| formula | symmetry | system | method | remark | result |
|---|---|---|---|---|---|
| gas-phase reaction TiF₄ + HCl → TiClF₃ + HF | - | - | PW6B95-D3(BJ)//ωB97X-D3(BJ) | the same calculation in ωB97M-V missed its lab check on transition metals' reaction enthalpies | ΔH of reaction at 298 K 26.0 kJ mol⁻¹ |
| gaseous AlH(iBu) | - | name: hydrido(isobutyl)aluminium | ωB97M-V//ωB97X-D3(BJ) | - | adiabatic ionisation potential (AIP) 5.98 eV |
| S-adsorbed Mo(100) (θ = 7.6 S/nm², initially adsorbate-free surface) | - | reaction 1/2 S2(g) → S(surface), 0.79 nm² cell | rev-vdW-DF2//r²SCAN+rVV10 | r2SCAN+rVV10 missed its lab check; r2SCAN+rVV10's magnetism here may be an artefact | avg. reaction energy, zero to current coverage -3.74 eV; ΔEr averaged over the coverage interval starting at 5.1 nm⁻² and ending at this coverage -2.62 eV |
| amorphous indium gallium zinc oxide with an atomic ratio of In:Ga:Zn = 1:1:2 | - | Zn atom (bonded to 4 O; 2.61 Å from the defect) at an O vacancy (charge 0; the missing O was bonded to 1 In, 1 Ga and 2 Zn; nearest metals Zn at 1.8 Å, Ga at 2.1 Å, In at 2.5 Å, Zn at 2.6 Å and Zn at 2.9 Å) | HSE06 on r²SCAN geometries | such values missed their lab check; a learned potential made the glass | ⁶⁷Zn quadrupole coupling C_Q (eQV_zz/h) 41.7 MHz |
| Si(100) (2×1) reconstructed surface with every dimer atom capped by one Cl | - | reaction GeH4 → GeH3* + H* (opening one of the surface's Si-Si bonds), 1.18 nm² cell, gas at 10 Pa | transition-state theory on r²SCAN+rVV10 | this method missed its lab check on sticking probabilities; an approximate top, which may be no true saddle; the product can fall back, so it assumes a further step that takes 1 s | log10 of the net turnover frequency in s⁻¹ at 150 °C, neglecting competing reactions -21.9; log10 of the net turnover frequency in s⁻¹ at 250 °C, neglecting competing reactions -17.4; log10 of the net turnover frequency in s⁻¹ at 350 °C, neglecting competing reactions -15.3; log10 of the net turnover frequency in s⁻¹ at 450 °C, neglecting competing reactions -14.7 |
| gaseous AlFBr2 | - | name: dibromofluoroaluminium | binary-encounter-Bethe (BEB) theory on Hartree-Fock orbitals with an ωB97M-V threshold | not checked against measurements | electron-impact TICS at 12 eV 0.103 Å²; electron-impact TICS at 15 eV 1.51 Å²; electron-impact TICS at 20 eV 4.17 Å²; electron-impact TICS at 30 eV 7.59 Å²; electron-impact TICS at 50 eV 10.2 Å²; electron-impact TICS at 70 eV 10.6 Å² |
| amorphous Al₂O₃ with 7.2 OH per 100 Å² of surface | - | reaction C4H12NOSi* + H2 → C4H13NOSi + H* at a full inhibitor layer of bis(dimethylamino)dimethylsilane (bound by SiMe2(NMe2)2 + H* → SiC4H12N* + C2H7N; 1.8 per nm²), 1.11 nm² cell | HSE06-D3(BJ)//r²SCAN+rVV10 | r2SCAN+rVV10 missed its lab check on layers' densities and losses; one patch of a glass that a learned potential made; the slab has a lower form | energy change of reaction from isolated reactants to adsorbed products 1.68 eV; energy of the separated products relative to the separated reactants 2.31 eV; desorption energy of the gaseous by-product 0.64 eV |
| pristine Ru(0001) | - | reaction HfI4 → HfI4* (between the inhibitors) at a full inhibitor layer of 3-hexyne (bound by hexyne → C6H9* + ½ H2; 3.2 per nm²), less one molecule per cell,, 1.57 nm² cell, gas at 10 Pa | transition-state theory on r²SCAN+rVV10 | not checked against measurements; from a constrained structure, not a true saddle; the inhibitors move aside, over an unknown barrier; the top may be a constrained point on the way into the layer; with estimated vibrations | log10 of the net turnover frequency in s⁻¹ at 150 °C, neglecting competing reactions 0.5; log10 of the net turnover frequency in s⁻¹ at 250 °C, neglecting competing reactions 0.2; log10 of the net turnover frequency in s⁻¹ at 350 °C, neglecting competing reactions 0.1 |
| low quartz (SiO₂) | - | complex formed by a vacant O site and Sn substituting for Si (VO–SnSi), net spin 0 μB at charge 0 and 1 μB at charge -1 | HISS | such values missed their lab check | Franck–Condon shift dFC in charge state 0, from the geometry of charge state -1 1.79 eV; electron–phonon coupling strength (Huang–Rhys factor) in charge state 0, from the geometry of charge state -1 79; effective phonon frequency ħΩ for charge state 0 in the 0/-1 configuration coordinate diagram 19 meV; Franck–Condon shift dFC in charge state -1, from the geometry of charge state 0 1.91 eV; electron–phonon coupling strength (Huang–Rhys factor) in charge state -1, from the geometry of charge state 0 75; effective phonon frequency ħΩ for charge state -1 in the 0/-1 configuration coordinate diagram 22 meV |
| pristine Cu(111) | - | reaction Hf(NO3)4 → HfN4O12* (with its ring open) at a full inhibitor layer of acetylacetone (enol) (bound by Hacac → C5H7O2* + ½ H2; 2.7 per nm²), less one molecule per cell,, 1.48 nm² cell, gas at 10 Pa | transition-state theory on rev-vdW-DF2//r²SCAN+rVV10 | not checked against measurements; an upper limit; with estimated vibrations | log10 of the net turnover frequency in s⁻¹ at 150 °C, neglecting competing reactions 4.1; log10 of the net turnover frequency in s⁻¹ at 250 °C, neglecting competing reactions 4.0; log10 of the net turnover frequency in s⁻¹ at 350 °C, neglecting competing reactions 4.0 |
| gaseous SiF2(NEtMe) | - | name: (ethylmethylamido)difluorosilicon | PBE0-D3(BJ)//ωB97X-D3(BJ) | not checked against measurements | vertical ionization energy 8.13 eV; adiabatic ionisation potential (AIP) 7.11 eV; electron affinity at the fixed neutral geometry 0.78 eV; electron affinity (adiabatic) 1.65 eV; anion vertical detachment energy 2.53 eV |
| SrF₂(111) facet | - | reaction Sr* + 2 F* + 2 Al(CH3)3(g) → Sr vacancy + Sr(CH3)2(g) + 2 AlF(CH3)2(g) at a top Sr atom (originally bonded to 7 F), 1.29 nm² cell | ωB97M-V//r²SCAN+rVV10 | r2SCAN+rVV10 missed its lab check on which materials etch | ΔE_rxn per atom removed (overall reaction) 8.15 eV |
| Mo-atom interstitial in amorphous SiCN:H film material with hydrogen concentration of 39 at.% | - | charge +1, mean over cells | DFT (r2SCAN) | not checked against measurements; the glass is a bond-switching model; an electronic state is unsure; a saddle is unconfirmed; a lower path may be missing | overall barrier to travel 10 Å from the most stable position 2.78 eV |
| SiO₂/GaN system (polar GaN orientations) | - | N atom (bonded to 4 Ga at 1.94 to 2.05 Å; 2.0 Å from the defect's centre; 1.2 Å into the GaN from the interface at the Ga face (0001) of GaN) at a Ga dangling bond (backed by three N) (charge 0; spin moment 1 μB; 0.6 Å into the GaN from the interface at the Ga face (0001) of GaN) in a stack | r²SCAN ΔSCF on HSE06 geometries | atoms' shifts narrowly missed their lab check; one small model of the interface; the mean of any spin-split line | N 1s BE shift vs. the same atom without the defect -0.06 eV |
| orthorhombic YNiGa₄ | Cmcm | r2SCAN structure, axes a < c < b | hybrid DFT (HSE06) | - | resistivity–mean free path product for transport along a, constant-λ approximation 12.9 ×10⁻¹⁶ Ω m²; resistivity–mean free path product for transport along b, constant-λ approximation 25.6 ×10⁻¹⁶ Ω m²; (ρ₀λ)_c, constant mean free path 14.7 ×10⁻¹⁶ Ω m²; ρλ (constant λ, from direction-averaged σ) 16.3 ×10⁻¹⁶ Ω m² |
| Wulff-shaped particle of cubic (Fm-3m) ZrO2 | - | bare, from bulk and surface energies alone | LDA on r²SCAN+rVV10 geometries | the same calculation in r2SCAN+rVV10 missed its lab check; rests on films that keep their phase only while their symmetry is held | equivalent sphere diameter below which it is more stable than the monoclinic (P21/c) phase (at that phase's density) 2.3 nm |
| zb-ZnO:Sc with Sc on 4.17% of cation sites and compensating cation vacancies on 2.08% | - | stress-free, one quasi-random Zn45Sc2O48 cell | DFT-PBEsol | the same calculation in HSE06 missed its lab check | theoretical electronic band gap (counting any defect levels) 0.7 eV |
| wurtzite ZnO | P63mc | F on O's site, charge +1, no free-carrier scattering, 1e20 defects/cm³ | PBEsol (partly with r²SCAN force constants) + T-matrix and Boltzmann transport | the same calculation in r2SCAN missed its lab check on dopants that give free carriers; the defect's scattering is probably a little low | average rate of phonon scattering by defects at 1.5 THz from bond-stiffness changes alone 0.63 ns⁻¹; average rate of phonon scattering by defects at 2 THz from bond-stiffness changes alone 3.8 ns⁻¹; average rate of phonon scattering by defects at 3 THz from bond-stiffness changes alone 31 ns⁻¹; average rate of phonon scattering by defects at 4 THz from bond-stiffness changes alone 23 ns⁻¹ |
| 4H-SiC | - | B interstitial defect (Bᵢ), in its lowest form at each charge | hybrid DFT (HSE06) | not checked against measurements | defect level E(+3/+2) − Ev, hydrostatic strain with ΔV/V₀ = -1.5% 1.034 eV; defect level E(+3/+2) − Ev, hydrostatic strain with ΔV/V₀ = +1.5% 0.985 eV; thermodynamic transition level ε(+3/+2) relative to the valence band maximum under -2% biaxial strain in the (001) plane 0.793 eV; thermodynamic transition level ε(+3/+2) relative to the valence band maximum under +2% biaxial strain in the (001) plane 1.033 eV; CTL (+3/+2) referenced to the valence band edge at -1% strain, uniaxial loading along [100] 0.915 eV; CTL (+3/+2) referenced to the valence band edge at +1% strain, uniaxial loading along [100] 0.996 eV |
| CH₃CHNCH₃/RuSi(110) (CsCl-type, Ru/Si-terminated) | - | - | RPBE//rev-vdW-DF2 | the same calculation in rev-vdW-DF2 missed its lab check | adsorption energy ΔE_ads (exothermic negative) -0.19 eV; ΔEf (vs. CH₄(g), NH₃(g), H₂(g)) 3.61 eV |
| aqueous cleavage of the Hf-O bond of Hf(OH)3-OTi(OH)3 (a cluster model of doped or mixed HfO2) by F⁻ | - | 3 further explicit waters, etchant at 1 mol/L, a path on which the metal first binds the new group | ωB97M-V/C-PCM//B3LYP-D4 | this method missed its lab check; includes the metal's uptake of water; the metal may hold too few waters; forms with a further bridge, which can be much lower, were left out | free energy of the pre-reaction complex with respect to the isolated reactants at 25 °C -92.9 kJ mol⁻¹; Gibbs free energy of the first transition state (Hf-F bond formation) relative to the separated reactants at 25 °C -31.4 kJ mol⁻¹; ΔG(INT1) at 25 °C relative to separated reactants (scissile bond intact, incoming non-water ligand coordinated to the metal) -123.6 kJ mol⁻¹; Gibbs energy ΔG of transition state 2 (transfer of hydrogen) relative to the infinitely separated reactants at 25 °C -59.6 kJ mol⁻¹; G_rel of intermediate 2 after coordination of a new non-water ligand to the metal and before bond cleavage (25 °C, reference: separated reactants) -92.3 kJ mol⁻¹; Gibbs free energy of TS3 (Hf-O bond cleavage) relative to the separated reactants at 25 °C -49.5 kJ mol⁻¹ |
| In-doped monoclinic HfO₂ (P21/c) with In on 6.25% of cation sites and charge-compensating vacancies on 1.56% of O sites | - | clamped to the polar phase's (111) plane at 0% biaxial strain, in its own lowest orientation, one quasi-random Hf30In2O63 cell | DFT (LDA) | not checked against measurements | theoretical electronic band gap (counting any defect levels) 3.5 eV |
| bare a-InGaZnO₄ | - | surface Ga atom (bonded to H and 3 O; 1.8 Å below the adsorbate-free surface's top heavy atom) beside reacted SiH4 (split into SiH3 (on O) and H (on Ga)), coverage 0.86 per nm² | r²SCAN ΔSCF on r²SCAN+rVV10 geometries | its lab check passed, but had no case like this; one small patch, and a learned potential made the glass; its calibration, in a metal, may not carry over; other products may be lower | Ga 2p3/2 XPS peak position on a binding-energy scale zeroed at the adsorbate-free surface's vacuum level and calibrated with one measured line 1123.03 eV |
| gas-phase dissociative ionization e⁻ + InCp → In⁺ + Cp + 2 e⁻ | - | - | PBE0-D3(BJ)//ωB97X-D3(BJ) | not checked against measurements | Eth (thermochemical, 0 K) 8.95 eV |
| α-GeTe | - | Cd substituting for Ge (CdGe), with the pure elements as reservoirs | rev-vdW-DF2 with HSE06 band edges | not checked against measurements | ΔHf (EF = E_VBM + Eg/2) -0.19 eV; favored charge state for the Fermi level at the gap center 0.00 e |
| the gas-phase dissociation Ta(OMe)4⁺ → Ta(OMe)3 + OCH3⁺ (rearranged) | - | - | ωB97M-V//ωB97X-D3(BJ) | not checked against measurements | reaction energy for dissociation at 0 K 6.39 eV |
| bare ruthenium(0001) versus amorphous SiO₂, OH coverage 4.1 nm⁻² | - | initial uptake of tetrakis(dimethylamido)titanium after the inhibitor acetylacetone (enol) (100 Pa; a layer with a one-molecule gap in each cell wherever it stays), precursor at 10 Pa | transition-state theory on r²SCAN+rVV10 (no better than guessing on published processes) | this method missed its lab check on sticking probabilities; first steps on ideal surfaces, not a film's selectivity; one patch of a glass that a learned potential made; the slab has a lower form; this approach missed its lab check on selectivity; uptake on Ru(0001) may be too high; uptake on SiO2 may be too high | base-10 logarithm of the uptake rate on Ru(0001) relative to SiO₂ at 150 °C 0.0; base-10 logarithm of the uptake rate on Ru(0001) relative to SiO₂ at 250 °C -0.4; base-10 logarithm of the uptake rate on Ru(0001) relative to SiO₂ at 350 °C -1.2 |
| SiMe3(NMe2) adsorbed on fluorinated β-Ga2O3(010), with 2.9 terminal F and 8.7 bridging F per nm² | - | coverage 0.73 per nm², intact | r²SCAN+rVV10 | the surface is metastable, as it has a lower form | E_def(surface) 1.03 eV; adsorbate preparation energy 0.61 eV; interaction energy between the distorted adsorbate and distorted surface -3.49 eV; E_ads,nl (nonlocal dispersion part of the adsorption energy) -0.53 eV |
| a free-standing (112) film of 8 cation layers cut from tetragonal (P42/nmc) HfO2 | - | indexed on a 3.6 × 3.6 × 5.2 Å cell, at +1.5% biaxial strain, bare | r²SCAN+rVV10 | not checked against measurements; it may have no barrier to the lower form; only metastable | tensile surface stress along the 5.12 Å in-plane lattice vector (compression negative) -6.70 N/m; surface stress perpendicular to the 5.12 Å cell edge (tensile positive) 0.23 N/m; absolute off-diagonal component of the surface stress tensor, with one axis along the 5.12 Å cell edge 0.07 N/m |
| orthorhombic CaMgPd | Pnma | r2SCAN structure, axes b < a < c | LAK | - | resistivity–mean free path product for transport along a, constant-λ approximation 16.1 ×10⁻¹⁶ Ω m²; resistivity–mean free path product for transport along b, constant-λ approximation 14.2 ×10⁻¹⁶ Ω m²; (ρ₀λ)_c, constant mean free path 18.3 ×10⁻¹⁶ Ω m²; ρλ (constant λ, from direction-averaged σ) 16.0 ×10⁻¹⁶ Ω m² |
| CH3N(CH3)CHCH(CH3)O adsorbed on Ni/Si-terminated NiSi(111) | - | - | RPBE//rev-vdW-DF2 | the same calculation in rev-vdW-DF2 missed its lab check | formation energy referenced to gas-phase CH₄, H₂O, NH₃ and H₂ 5.36 eV |
| Nb7As4 | C2/m | r2SCAN structure, axes b < c < a | r²SCAN + Boltzmann transport with a constant relaxation time | this method missed its lab check on Hall coefficients for a constant mean free path; a component's sign depends on the scattering that is assumed | orientationally averaged weak-field ordinary Hall coefficient at 295 K -2.76 ×10⁻¹⁰ m³/C |